Calculated properties

a (110)-oriented Cu5AgNi2 surface in Pmm2 (d_slab = 8.3 Å) was studied in GAM (remark: doubtful: it includes the strain energy of another functional's geometry), where its E_surf equals 1.20 J/m^2.